| crystal | space group | case | method | remark | result |
|---|---|---|---|---|---|
| SrTeO3 | P21/c | - | DD-r2SCANH | - | calculated lowest direct band-gap energy E_dir 6.212 eV |
| tetragonal Sr2PtH4 | I4/mmm, #139 | - | SCAN+rVV10 | - | electron effective mass m* 0.37 m0 |
| trigonal InSnCrCl6 | P3, #143 | +3% shear strain between [1-100] and [11-20] | HSE06 hybrid DFT | doubtful | reciprocal of the direction-averaged inverse hole effective mass 2.171 m0 |
| Rb3LiAg2Bi2 | Pm | - | PET-OMat-S (machine-learned potential) | - | formation energy -0.25 eV atom⁻¹ |
| monoclinic Li4CrFe3O8 | P2/m, #10 | -2.4% biaxial strain in the (001) plane, other dimensions held | CHGNet 0.3.0 (machine-learned potential) | - | strain energy 9.239 meV per atom; average in-plane stress (tensile positive) -6.550 GPa |
| tetragonal MnGa2 | P4/mmm, #123 | - | optB88-vdW | - | density of states N(E) averaged over approximately E_F ± 0.2 eV 0.459 states/eV per atom; mean magnitude of the group velocity on the Fermi surface 4.390 10⁵ m/s; spin polarization around the Fermi energy -10.90 %; maximum spin magnetic moment on a single atom 1.707 μB |
| tetragonal YFeCd5 | P4/mmm, #123 | +1.6% biaxial strain in the (110) plane | r2SCAN meta-GGA | not the ground state | calculated bandgap 0.00 eV |
| orthorhombic Sc3Ga | Immm, #71 | - | TPSS | doubtful: it includes the strain energy of another functional's geometry | formation energy -0.36 eV atom⁻¹ |